Calculated properties

Formula & Symmetry & Case & Method & Remark & Result \\
\hline
orthorhombic MoAg & Cmmm, no. 65 & [010]–[100] shear strain: +2.25% & PBE & - & calculated band gap 0.00 eV \\
trigonal ScInGa$_{2}$O$_{6}$ & P$\bar{3}$m1, no. 164 & - & PBE & - & electron band mass 0.29 m_0 \\
rhombohedral AuAg$_{4}$ & R$\bar{3}$m, no. 166 & - & PET-OMAD-S (machine-learned potential) & - & E$_{form}$ -0.02 eV/atom \\
trigonal ZrRu$_{2}$N$_{3}$ & P$\bar{3}$m1, no. 164 & - & optB86b-vdW & - & density of states within about 0.2 eV of the Fermi energy 0.611 states/eV per atom \\
trigonal Nb$_{3}$MoS$_{7}$Se & P3m1, no. 156 & - & GFN1-xTB (tight binding) & - & mean atomic volume 16.8 Å3/atom \\
Al6PAs2Sb3 & Pm & - & PBEsol & - & electron band mass 0.17 m_0 \\
trigonal Ba$_{3}$MgV$_{2}$O$_{9}$ & P$\bar{3}$m1, no. 164 & - & PBE+U & - & net spin moment 0.00 Bohr magnetons per atom \\
ZrTiSi2 & Pmc21 & -1% uniaxial strain along [001] & LDA & - & calculated band gap 0.00 eV \\
WMoS$_{2}$Se$_{2}$ & - & free-standing 2D crystal, +1.6% uniaxial strain along the shortest lattice vector & HSE06 & - & ionization potential 5.92 eV \\
trigonal HgCd$_{3}$S$_{2}$Se$_{2}$ & P3m1, no. 156 & cell parameters taken from HgZn$_{3}$S$_{2}$Se$_{2}$ & PBEsol & - & calculated smallest valence-to-conduction band gap at the same k-point 0.415 eV \\
KNaSbNbO6 & F-43m & +3% biaxial strain in the (110) plane & PBEsol & doubtful & reciprocal of the direction-averaged inverse hole effective mass 1.493 m_0 \\
tetragonal Ba$_{2}$YCu$_{3}$O$_{8}$ & P4/mmm, no. 123 & under biaxial strain of -3% in the (001) plane, other dimensions fixed & PBE & doubtful & density of states within about 0.4 eV of the Fermi energy 0.461 states/eV per atom \\